First-principles data

MACE-MPA-0 (machine-learned potential) run on AlCo2RuC (P4/mmm) finished: bulk modulus = 218 GPa
SevenNet-0 (machine-learned potential) run on MnCr2SnO6 (R3) finished: bulk modulus = 168 GPa
SevenNet-l3i5 (machine-learned potential) run on Ta2VSiC4 (R3m) finished: bulk modulus = 297 GPa
PET-OMAD-S (machine-learned potential) run on Pt4Pd5 (C2/m) finished: bulk modulus = 235 GPa
HSE06 run on ZrGe2 (P6222) finished: bulk modulus = 124 GPa
PET-OMat-S (machine-learned potential) run on Co7Mo3W2Nb (R3m) finished: bulk modulus = 226 GPa
PET-OMat-S (machine-learned potential) run on Ag7V5 (C2/m) finished: bulk modulus = 97 GPa
PBEsol run on MnPt2Co (I4/mmm) (remark: not the ground state) finished: bulk modulus = 202 GPa
r2SCAN+D3(BJ) run on In2TeSe (P3m1) finished: bulk modulus = 25 GPa
PET-MAD-S 1.6 (machine-learned potential) run on AgRu5W4 (C2/m) finished: bulk modulus = 272 GPa
PBEsol run on Ni4Pd4Si3Ge (I4mm) finished: bulk modulus = 203 GPa
MACE-MPA-0 (machine-learned potential) run on Hg2CdMgS4 (P3m1) finished: bulk modulus = 51 GPa